Q: What does DD-r2SCAN give for an arsenic-on-silicon substitution in beta-Si₃N₄ (P6₃/m) (N↑ − N↓ equivalent to 1 μB at q = -2 and 0 μB at q = -3) (remark: it has rearranged away from the named sites; one charge is never the lowest (negative U); such values missed their lab check)?
A: The E(q = -2, Req of q = -3) − E(q = -2, Req of q = -2) is 1.23 eV, the Huang–Rhys factor S for relaxation in charge state -2 from the geometry of charge state -3 is 31, the energy of the effective phonon mode at charge -2, 1D configuration coordinate for the -2/-3 transition is 35 meV, the E(q = -3, Req of q = -2) − E(q = -3, Req of q = -3) is 1.17 eV, the Huang–Rhys factor S for relaxation in charge state -3 from the geometry of charge state -2 is 29 and the energy of the effective phonon mode at charge -3, 1D configuration coordinate for the -2/-3 transition is 35 meV.

Q: What does r2SCAN give for interstitial Zn in diamond-cubic Ge (Fd-3m) (net spin 1 μB at charge +1 and 0 μB at charge 0) (remark: such values missed their lab check)?
A: The E(q = +1, Req of q = 0) − E(q = +1, Req of q = +1) is 0.01 eV, the Huang–Rhys factor S for relaxation in charge state +1 from the geometry of charge state 0 is 0.48, the energy of the effective phonon mode at charge +1, 1D configuration coordinate for the +1/0 transition is 20 meV, the E(q = 0, Req of q = +1) − E(q = 0, Req of q = 0) is 0.01 eV, the Huang–Rhys factor S for relaxation in charge state 0 from the geometry of charge state +1 is 0.47 and the energy of the effective phonon mode at charge 0, 1D configuration coordinate for the +1/0 transition is 20 meV.